Task: estimate the r2SCAN meta-GGA result for Ga$_{3}$Au$_{4}$ScCa$_{2}$ (No. 115).
Answer: scandium 3d occupation number per atom 1.8, mean energy of the filled scandium 3d states measured from the Fermi level -2.24 eV, gold 5d occupation number per atom 9.6, mean energy of the filled gold 5d states measured from the Fermi level -5.22 eV, gallium 4s occupation number per atom 1.5 and mean energy of the filled gallium 4s states measured from the Fermi level -6.59 eV

Task: estimate the r2SCAN+U+rVV10 result for NiHgKCl$_{6}$ (No. 5).
Answer: closest Ni–Cl contact distance 2.33 Å, closest Hg–Cl contact distance 2.52 Å and closest K–Cl contact distance 3.06 Å

Q: What does r2SCAN meta-GGA give for SnLaSr (No. 194)?
A: The tin 5p occupation number per atom is 3.4 and the mean energy of the filled tin 5p states measured from the Fermi level is -2.07 eV.

Q: What does r2SCAN meta-GGA give for Rh$_{8}$GeSb$_{2}$ (No. 71)?
A: The (ρλ)_max (worst transport axis) is 31.7 ×10⁻¹⁶ Ω m².

Q: What does r2SCAN+rVV10 give for BiPd$_{2}$La$_{2}$ (No. 127)?
A: The plasma frequency is 3.22 eV, the √⟨v_F²⟩ is 3.80 ×10⁵ m/s, the ρλ is 19.4 ×10⁻¹⁶ Ω m², the lowest plasma frequency ω$_{p}$ is 2.88 eV, the Drude plasma energy (maximum over directions) is 3.38 eV and the ρ$_{0λ}$ along the best axis is 16.9 ×10⁻¹⁶ Ω m².

Task: estimate the r2SCAN meta-GGA result for Zr$_{2}$Hf (No. 63).
Answer: partial DOS of Hf 5d states at E$_{F}$ per eV and Hf atom 0.52 and partial DOS of Zr 4d states at E$_{F}$ per eV and Zr atom 0.65

Q: What does HSE06 + SOC give for SnZnCu$_{2}$Te$_{3}$Se (No. 8)?
A: The largest eigenvalue of the hole effective mass tensor is 0.93 m0, the valence-band density-of-states effective mass is 0.39 m0 and the effective density of states for holes at room temperature is 6e+18 per cm³.

Q: What does r2SCAN meta-GGA give for Yb3Re2O10 (C2/m)?
A: The formation energy is -2.58 eV atom⁻¹.